We ran LAK on r2SCAN geometries on a Zn atom (bonded to 4 O; 3.12 Å from the defect) at an O vacancy holding one H (charge +1; as H on metal; the missing O was bonded to 1 Ga and 2 Zn; nearest metals Zn at 1.7 Å, Zn at 1.9 Å, Ga at 2.4 Å, Zn at 2.8 Å and Zn at 2.8 Å) in amorphous gallium zinc oxide with an atomic Ga:Zn ratio of 1:5 (remark: such values missed their lab check; a learned potential made the glass) and found that its QCC C_Q for Zn-67 is 28.8 MHz.
We ran LAK on r2SCAN geometries on a Zn atom (bonded to 4 O; 3.80 Å from the defect) at interstitial H (charge -1; as H on metal; nearest metals Zn at 1.6 Å, Zn at 1.9 Å, In at 2.2 Å, Zn at 3.0 Å and In at 3.4 Å) in amorphous In-Zn oxide (In:Zn = 1:2) (remark: such values missed their lab check; a learned potential made the glass; usually not the lowest form at this charge) and found that its QCC C_Q for Zn-67 is -30.0 MHz.
When a Zn atom (bonded to 4 O at 1.92 to 2.11 Å) in amorphous In-Zn oxide (In:Zn = 1:5) (defect-free, quenched sample 5) is calculated with LAK on r2SCAN geometries (remark: such values missed their lab check; a learned potential made the glass), the QCC C_Q for Zn-67 is -23.9 MHz.
When a Zn atom (bonded to 4 O; 2.49 Å from the defect) at interstitial H (charge +1; as a hydroxyl; nearest metals Zn at 2.5 Å, Zn at 2.5 Å, Zn at 2.5 Å, Zn at 2.8 Å and Zn at 2.8 Å) in amorphous gallium zinc oxide with an atomic Ga:Zn ratio of 1:2 is calculated with DFT-r2SCAN (remark: such values missed their lab check; a learned potential made the glass), the QCC C_Q for Zn-67 is 18.2 MHz and the EFG asymmetry parameter η is 0.74.